Q: What does r2SCAN meta-GGA give for polar orthorhombic (Pca21) Hf0.75Zr0.25O2 with Sc on 12.5% of the cation sites and compensating vacancies on 3.12% of the O sites (stress-free, one quasi-random Hf21Zr7Sc4O62 cell, single domain, axis 1 the long one and 3 along the polarization as counted from fluorite) (remark: not checked against measurements; functionals disagree widely)?
A: The piezoelectric strain coefficient d33 is -0.4 pm/V and the effective thin-film piezoelectric constant d33,f, clamped in plane, along c is -1.39 pm/V.

Task: estimate the r2SCAN+rVV10 result for the band of the antisymmetric C-H stretch of CH3 bonded to Si (2 modes per cell) at the reacting site after the step SiH3CH3(g) → SiH2CH3* + H* (at the two atoms of one dimer (bare Si and bare Si)) on clean Si0.25Ge0.75(001)-2×1 (2.5 nm² cell) (remark: the product may have lower forms).
Answer: d_avg of the bonds involved in the stretching mode 1.094 Å and Cartesian interatomic force constant along the bond 30.2 eV/Å²